Within SOGGA, Sr2LuNbO6(010) [P21/c] (11.6 Å thick) is found to have a computed minimum vertical band gap of 3.037 eV.

Within HSE06, a neutral bismuth vacancy defect (Vac_Bi) in a sheet of CaBi2S4 (28-atom host supercell) (remark: doubtful) is found to have a CBM depth below vacuum of 5.04 eV.

Nb3Al2C [P4132] was studied in MACE-MPA-0 (machine-learned potential), where its formation energy equals -0.50 eV atom⁻¹.

Within HSE06, BaLaPSe [R3m] is found to have a C44 of 38.59 GPa, a Hill-averaged Poisson ratio of 0.247, a polycrystalline longitudinal elastic wave velocity v_l of 4.393 km/s, a polycrystalline transverse sound velocity of 2.546 km/s and a θ_D^el of 265.4 K.